## ordered CaPd2Ge0.5Si1.5 (P-4m2)
DFT (r2SCAN) results
N_3d(EF) of Ca in states/(eV·Ca atom): 0.36
N_4d(EF) of Pd in states/(eV·Pd atom): 0.27
N_4s(EF) of Ge in states/(eV·Ge atom): 0.075
N_4p(EF) of Ge in states/(eV·Ge atom): 0.37
N_3p(EF) of Si in states/(eV·Si atom): 0.52

## Sb3AsTe3 (R-3m)
r²SCAN+rVV10 results
N_5s(EF) of Sb in states/(eV·Sb atom): 0.002
N_5p(EF) of Sb in states/(eV·Sb atom): 0.065
N_4s(EF) of As in states/(eV·As atom): 0.011
N_4p(EF) of As in states/(eV·As atom): 0.014
N_5s(EF) of Te in states/(eV·Te atom): 0.006
N_5p(EF) of Te in states/(eV·Te atom): 0.017

## Sr2ScPt4Ge3 (P-4m2)
DFT (r2SCAN) results
N_4d(EF) of Sr in states/(eV·Sr atom): 0.34
N_3d(EF) of Sc in states/(eV·Sc atom): 0.54
N_5d(EF) of Pt in states/(eV·Pt atom): 0.28
N_4s(EF) of Ge in states/(eV·Ge atom): 0.038
N_4p(EF) of Ge in states/(eV·Ge atom): 0.41

## Y4PS3 (I4/mmm)
DFT (r2SCAN) results
N_4d(EF) of Y in states/(eV·Y atom): 0.62
N_3p(EF) of P in states/(eV·P atom): 0.084
N_3p(EF) of S in states/(eV·S atom): 0.064

## Pd (I4/mmm)
DFT (r2SCAN) results
N_4d(EF) of Pd in states/(eV·Pd atom): 1.34

## Mg2Cu (I4/mcm)
DFT (r2SCAN) results
N_3d(EF) of Cu in states/(eV·Cu atom): 0.052

## Ca2PdCu4Ga3 (P-4m2)
DFT (r2SCAN) results
N_3d(EF) of Ca in states/(eV·Ca atom): 0.37
N_4d(EF) of Pd in states/(eV·Pd atom): 0.24
N_3d(EF) of Cu in states/(eV·Cu atom): 0.12
N_4s(EF) of Ga in states/(eV·Ga atom): 0.073
N_4p(EF) of Ga in states/(eV·Ga atom): 0.65

## Ni3Ge2 (Cmcm)
DFT (r2SCAN) results
N_3d(EF) of Ni in states/(eV·Ni atom): 0.40
N_4s(EF) of Ge in states/(eV·Ge atom): 0.060
N_4p(EF) of Ge in states/(eV·Ge atom): 0.25

## Mg3Pt2Zn2 (C2/m)
DFT (r2SCAN) results
N_5d(EF) of Pt in states/(eV·Pt atom): 0.19
N_3d(EF) of Zn in states/(eV·Zn atom): 0.007

## La2InF2 (I4/mmm)
DFT (r2SCAN) results
N_5d(EF) of La in states/(eV·La atom): 0.68
N_4f(EF) of La in states/(eV·La atom): 0.11
N_5s(EF) of In in states/(eV·In atom): 0.012
N_5p(EF) of In in states/(eV·In atom): 0.28
N_2p(EF) of F in states/(eV·F atom): 0.019

## ordered Hf0.2Zr0.8N (I4/m)
DFT (r2SCAN) results
N_5d(EF) of Hf in states/(eV·Hf atom): 0.35
N_4d(EF) of Zr in states/(eV·Zr atom): 0.54
N_2p(EF) of N in states/(eV·N atom): 0.11

## YbCrF5 (C2/c)
r²SCAN+U results
N_5d(EF) of Yb in states/(eV·Yb atom): 0.005
N_4f(EF) of Yb in states/(eV·Yb atom): 5.06
N_3d(EF) of Cr in states/(eV·Cr atom): 0.46
N_2p(EF) of F in states/(eV·F atom): 0.025